First-principles data

## HfZrSe<sub>2</sub>Te<sub>2</sub> (space group P-3m1, trigonal)
LDA (VWN) results
electronic DOS in a window of about ±0.2 eV centered on the Fermi energy: 0.277 states/eV per atom

## YbZn (space group Pm-3m), on the lattice of YbPt
DFT (LDA) results
remark: doubtful: the average over energy may be far from the value at the Fermi level itself, and can even change the other way
electronic DOS in a window of about ±0.2 eV centered on the Fermi energy: 1.129 states/eV per atom

## Ce<sub>2</sub>IrGe (space group P2<sub>1</sub>/m, monoclinic)
DFT (PBEsol) results
electronic DOS in a window of about ±0.2 eV centered on the Fermi energy: 2.289 states/eV per atom
spin polarisation near the Fermi level: 23.75 %
largest atomic spin magnetic moment: 0.226 μB

## PdHBr<sub>6</sub> (space group C2/m, monoclinic)
vdW-DF results
electronic DOS in a window of about ±0.2 eV centered on the Fermi energy: 1.067 states/eV per atom